| formula | symmetry | system | method | remark | result |
|---|---|---|---|---|---|
| PdFeP | P4/nmm | - | DFT (r2SCAN) | - | calculated VBM–CBM gap 0.0 eV |
| Sn5S7 | P-3m1 | +1.6% biaxial strain in the (0001) plane | DFT (LDA) | doubtful | energy difference ΔE with respect to the unstrained lattice 2.817 meV atom⁻¹ |
| Yb4Sb2O | I4/mmm | - | HSEsol | 4f levels left out | calculated VBM–CBM gap 1.0 eV |
| C18H4Cl4As4S4 | P-1 | +3% uniaxial deformation along [001] | rVV10 | doubtful | hole eff. mass (directional harmonic avg.) 2.624 m0 |